Computed values

At the PET-OMAD-S (machine-learned potential) level, trigonal lutetium scandium nitride (LuSc$_{2}$N$_{3}$) (P-3m1, no. 164) shows a VRH shear modulus G of 161.1 GPa, an isotropic Young's modulus in the Voigt–Reuss–Hill (VRH) scheme of 378.2 GPa, a C11 of 414.1 GPa, a C12 of 83.89 GPa, a C13 of 84.35 GPa and a C33 of 405.6 GPa.

At the SevenNet-l3i5 (machine-learned potential) level, monoclinic ordered CuIn$_{0.5}$Al$_{0.5}$O$_{2}$ (C2/m, no. 12) shows a VRH shear modulus G of 51.92 GPa, an isotropic Young's modulus in the Voigt–Reuss–Hill (VRH) scheme of 139.4 GPa and a Voigt-Reuss-Hill Poisson ratio ν$_{VRH}$ of 0.343.

At the MACE-MPA-0 (machine-learned potential) level, monoclinic ordered Sn$_{0.25}$Ge$_{0.5}$Si$_{0.25}$O$_{2}$ (Pm, no. 6) shows a VRH shear modulus G of 127.4 GPa, an isotropic Young's modulus in the Voigt–Reuss–Hill (VRH) scheme of 318.4 GPa and a highest Gamma-point phonon wavenumber of the calculated cell of 820.6 1/cm.

According to EAM (force field), rhombohedral Au$_{4}$Ag intermetallic (R-3m, no. 166) has a VRH shear modulus G of 29.66 GPa, an isotropic Young's modulus in the Voigt–Reuss–Hill (VRH) scheme of 83.48 GPa, a C11 of 203.6 GPa, a C12 of 132.0 GPa, a C13 of 118.6 GPa and a C33 of 206.5 GPa.